Computed values

RPBE//rev-vdW-DF2 gives the conversion of adsorbed CH2CHCHO and adsorbed oxygen into adsorbed CH2CHCO and adsorbed OH on Ru(0001) (remark: not checked against measurements) a reaction energy (each species adsorbed separately) of 0.38 eV.

ωB97M-V//r2SCAN+rVV10 gives the reaction [C2H3O2]* + Hf(NO3)4 → NO3* + [C2H3O2]Hf(NO3)3 at a full inhibitor layer of acetic acid (bound by AcOH + NH2* → C2H3O2* + NH3; 4.3 per nm²), less one molecule per cell, on a-Si3N4 surface bearing 4.3 NH2 groups and 4.3 NH groups per nm² (simulation cell cross-section 1.16 nm²) (remark: not checked against measurements; its edge-sharing tetrahedra may be unusually reactive; one patch of a glass that a learned potential made; the slab has a lower form) a reaction energy (from the separated reactants to the adsorbed products) of -0.82 eV and a reaction energy (from the separated reactants to the separated products) of 0.03 eV.

RPBE//r2SCAN+rVV10 gives the etch step HBr(g) → Br (on 3 Ta) + H (on 3 Ta) (HBr breaking its H-Br bond) on bare θ-TaN(0001), ending in Ta (0.89 nm^2 surface supercell) (remark: not checked against measurements; its electronic state is in doubt; the surface is metastable, as it has a lower form) a reaction energy (from the separated reactants to the product) of -3.24 eV.

optB88-vdW//rev-vdW-DF2 predicts that the elementary step *SiN → *N + *Si on Mo(110) (remark: not checked against measurements) has a reaction energy (each species adsorbed separately) of -0.42 eV.

rev-vdW-DF2 predicts that the ligand dissociation step Rh(hfac)(CO)2(a) → Rh(CO)2(a) + hfac(a) at the (211) face of Rh (hfac: hexafluoroacetylacetonate) (remark: this method puts whole depositions too far uphill) has a reaction energy (each species adsorbed separately) of -0.49 eV.

rev-vdW-DF2//r2SCAN+rVV10 gives the reaction O-[C3H9Si]* + Hf(NMe2)4 → O-Hf(NMe2)3* + [C3H9Si]NMe2 (Hf(NMe2)4 = tetrakis(dimethylamido)hafnium) at a full inhibitor layer of (dimethylamino)trimethylsilane (bound by SiMe3(NMe2) + H* → SiC3H9* + C2H7N; 2.7 per nm²), less one molecule per cell, on amorphous MoO3 with 4.1 OH/nm² (model of the native oxide on Mo) (simulation cell cross-section 1.46 nm²) (remark: not checked against measurements; may be too low, as electrons probably enter the slab's coarsely sampled conduction band; one patch of a glass that a learned potential made) a reaction energy (from the separated reactants to the adsorbed products) of -0.20 eV.

r2SCAN+rVV10//rev-vdW-DF2 predicts that MoI3* → MoI2* + I* on the Mo/Si-terminated (110) surface of tetragonal MoSi2 (remark: this method puts whole depositions too far uphill) has a reaction energy (each species adsorbed separately) of 0.29 eV.

optB88-vdW//rev-vdW-DF2 predicts that H2* dissociation to 2 H* on Ir(211) (remark: not checked against measurements) has a reaction energy (each species adsorbed separately) of -1.35 eV.

PBE0-D3(BJ) on r2SCAN+rVV10 geometries gives the reaction Ta-N + HF → Ta-F + H-N of one molecule with one Ta-N bond in Ta3N5 in non-crystalline form (one bond chosen for a low-lying TS, d(Ta–N) = 2.08 Å, ∠Ta–N–Ta = 90° and 100° from this bond, 6 N on the attacked Ta, 3 Ta on the leaving N) (remark: the same calculation in r2SCAN+rVV10 missed its lab check on reaction energies; a learned potential made the glass; the search is unsure in glasses with a metal; the molecule falls apart with no barrier; the attacked bond doesn't fully break) a reaction energy (from the free gas and the empty glass, negative if favourable) of -1.18 eV.

r2SCAN+rVV10//rev-vdW-DF2 predicts that the reaction TiCpCl3* + H* → TiCl3* + CpH* on Si-terminated C49-TiSi2(021) (axes a < c < b) (remark: this method puts whole depositions too far uphill; the surface itself rearranges) has a reaction energy (each species adsorbed separately) of -0.40 eV.

r2SCAN+rVV10 predicts that the reaction Ru(EtCp)2 → Ru(EtCp)* + EtCp* (Ru(EtCp)2 = bis(ethylcyclopentadienyl)ruthenium) at a full inhibitor layer of aniline (bound by aniline → C6H6N* + ½ H2; 2.0 per nm²), less one molecule per cell, on clean Co(0001) surface (simulation cell cross-section 1.47 nm²) (remark: not checked against measurements) has a reaction energy (from the separated reactants to the adsorbed products) of -1.67 eV.

RPBE//rev-vdW-DF2 predicts that AlH3Br* → AlH2Br* + H* on W(110) (remark: this method puts whole depositions too far uphill) has a reaction energy (each species adsorbed separately) of -0.25 eV.

HSE06-D3(BJ)//r2SCAN+rVV10 gives the reaction O-H* + APTES → O-Si(OEt)2(C3H8N)* + EtOH (APTES = (3-aminopropyl)triethoxysilane) on methylated amorphous SiO2 with 2.8 Si-CH3/nm² and 1.4 OH/nm² (model of SiOCH) (simulation cell cross-section 1.45 nm²) (remark: not checked against measurements; one patch of a glass that a learned potential made; the slab may have a lower form) a reaction energy (from the separated reactants to the adsorbed products) of -1.16 eV, a reaction energy (from the separated reactants to the separated products) of -0.62 eV, a reaction energy (from the separated reactants to the separated products, with the surface annealed) of -1.02 eV and a desorption energy of the gaseous product of 0.54 eV.

r2SCAN+rVV10//rev-vdW-DF2 predicts that the elementary step SiFN(CH3)2* → SiN(CH3)2* + F* on the Si-terminated (011) surface of IrSi (axes b < a < c) (remark: not checked against measurements) has a reaction energy (each species adsorbed separately) of 0.54 eV.

r2SCAN+rVV10//rev-vdW-DF2 predicts that the conversion of adsorbed CH2CN and adsorbed oxygen into adsorbed CHCN and adsorbed OH on Ni(111) (remark: not checked against measurements) has a reaction energy (each species adsorbed separately) of 0.19 eV.

r2SCAN+rVV10 predicts that the reaction As-As + H2O → As-OH + H-As of one molecule with one As-As bond in As2Se3 in non-crystalline form (at one 2.48 Å bond picked as typical, with the attacked As bonded to 2 Se and 1 As, and the leaving As to 2 Se and 1 As at angles of 87° and 88° to the bond) (remark: this method missed its lab check on reaction energies; a learned potential made the glass) has a reaction energy (from the free gas and the empty glass, negative if favourable) of 0.89 eV.

rev-vdW-DF2//r2SCAN+rVV10 predicts that the reaction Zr(NMe2)4 → C8H23N4Zr* + H* (by C-H scission, on the surface's metal atoms; Zr(NMe2)4 = tetrakis(dimethylamido)zirconium) on TiN(100) (clean surface) (simulation cell cross-section 1.16 nm²) (remark: not checked against measurements) has a reaction energy (from the separated reactants to the adsorbed products) of -2.49 eV.

r2SCAN+rVV10//rev-vdW-DF2 gives the β-Mo2N(001) surface reaction MoONCl2(ad) + H(ad) → MoONCl(ad) + HCl(ad) (Mo/N termination) (remark: this method puts whole depositions too far uphill) a reaction energy (each species adsorbed separately) of 2.17 eV.

RPBE//rev-vdW-DF2 gives BHF* → BF* + H* on Pt(111) (remark: not checked against measurements) a reaction energy (each species adsorbed separately) of -1.30 eV.

HSE06-D3(BJ)//r2SCAN+rVV10 with a ωB97M-V cluster correction gives the reaction Cl* + H* → HCl(g) (recombinative desorption) at the two atoms of one dimer (Si-Cl and Si-H) on otherwise H-covered Si(001)-2×1, calculated in a cell of four dimers (periodic surface cell, 1.18 nm²) (remark: not checked against measurements) a reaction energy (to the separated products) of 3.12 eV.

r2SCAN+rVV10 gives the reaction [C4H9S]* + Hf(NMe2)4 → NMe2* + [C4H9S]Hf(NMe2)3 (Hf(NMe2)4 = tetrakis(dimethylamido)hafnium) at a full inhibitor layer of butanethiol (bound by BuSH + OH* → C4H9S* + H2O; 3.1 per nm²), less one molecule per cell, on amorphous Ta2O5 with 4.7 OH per nm² (1.27 nm² cell) (remark: not checked against measurements; one patch of a glass that a learned potential made; the slab has a lower form) a reaction energy (from the separated reactants to the adsorbed products) of -1.46 eV and a reaction energy (from the separated reactants to the separated products) of -0.27 eV.

rev-vdW-DF2 predicts that the reaction H2O* + Cl* → HCl* + OH* on Al-terminated Al3Ta(110) (remark: not checked against measurements) has a reaction energy (each species adsorbed separately) of 0.43 eV.

r2SCAN+rVV10//rev-vdW-DF2 predicts that CH3CHOH* → CH2CHOH* + H* on Cu(111) (remark: not checked against measurements) has a reaction energy (each species adsorbed separately) of -0.10 eV.

r2SCAN+rVV10//rev-vdW-DF2 gives the reaction NH* + O* → OH* + N* on Al/Co-terminated CoAl(110) (remark: not checked against measurements; the slab's lower magnetic state isn't used) a reaction energy (each species adsorbed separately) of 0.30 eV.